Computed values

Si-I, Os at a substitutional site (Os_Si), in its lowest form at each charge; DFT-r2SCAN; relaxation volume ΔV_rel of the 0 charge state -1.8 Å^3; slope of the defect formation energy versus biaxial strain in the (001) plane (tensile positive) for charge state 0 13 meV/%; slope of defect formation energy vs. axial tensile strain, uniaxial stress in the [110] direction, q = 0 6 meV/%
SiH4 adsorbed on α-cristobalite SiO2(101) with 2.4 –OSi(CH3)3 and 2.4 –OH per nm², coverage 0.61 per nm², intact; r²SCAN+rVV10 (remark: one of several forms of this termination); net Bader charge of the adsorbate 0.02 e; vacuum level shift upon adsorption 0.06 eV
amorphous indium gallium zinc oxide with an atomic ratio of In:Ga:Zn = 2:1:1, O atom (of a hydroxyl; neighbours In at 2.20 Å (which has 5 O), In at 2.27 Å (6 O), In at 2.42 Å (6 O); H at 0.970 Å; 0.97 Å from the defect) at interstitial H (charge +1; as a hydroxyl; nearest metals In at 2.6 Å, In at 2.7 Å, In at 2.7 Å, Zn at 2.8 Å and Ga at 3.2 Å); r²SCAN with half a core hole (remark: such values missed their lab check; a learned potential made the glass); ΔE_onset (O K-edge XAS, relative to the same atom without the defect) 2.34 eV; O K-edge NEXAFS centroid shift referenced to the same atom without the defect 1.35 eV
Ge-I, Fe at a substitutional site (Fe_Ge), net spin 2 μB at charge 0 and 3 μB at charge -1, in a metastable form at charge -1; DD-r²SCAN (remark: the spin is unsure; may be a broken-symmetry spin state; a lower electronic state was found; depends on the cell's size; such barriers missed their lab check, and real ones can be far lower); Marcus barrier for electron capture in charge state 0 1.51 eV
surface step CH2C(CH2)CH2O* + O* → CH2C(CH2)CHO* + OH* on the (0001) face of ruthenium; optB88-vdW//rev-vdW-DF2 (remark: not checked against measurements); reaction energy E_rxn, non-interacting separate adsorbates 0.27 eV
bare W(110), C atom (in CH3; bonded to 3 H, and to 3 W of the surface; one of 2 alike) of reacted AlMe3 (split into CH3Al (on W) and 2 × CH3 (on W)), coverage 0.88 per nm²; RPBE ΔSCF on r²SCAN+rVV10 geometries (remark: not checked against measurements; other products may be lower); chemical shift of the carbon 1s binding energy relative to carbon bound to 3 H and Al in vapour-phase trimethylaluminium, after adding the work function that the surface has before adsorption -0.34 eV
the Si vacancy on Si-terminated C49 ZrSi2(021), ideal cut; PBEsol + transition-state theory with r²SCAN vibrations (remark: the same calculation in r2SCAN missed its lab check on pure metals' adatoms; another, rearranged cut of this plane is lower; this ideal face wouldn't be stable in equilibrium); log10 of the in-plane defect diffusivity perpendicular to [100] in cm²/s at 300 °C -18.2; log10(δD_s / cm³ s⁻¹) at 100 °C across [100], stoichiometric crystal -42.1; log10(δD_s / cm³ s⁻¹) at 300 °C across [100], stoichiometric crystal -30.5; log10(δD_s / cm³ s⁻¹) at 400 °C across [100], stoichiometric crystal -27.3
anatase TiO2 supercell of 8 formula units with 2 Ti replaced by Ba and 2 O vacancies, lowest arrangement found, stress-free, space group P-1, the ideal anatase cell's axes a ≤ b; DFT-PBEsol (remark: not checked against measurements; the anatase cell is probably only metastable); average Born effective charge of O along the a axis -2.57 e; ⟨Z*_bb⟩ of O -2.23 e; average c-axis Born charge of oxygen -2.60 e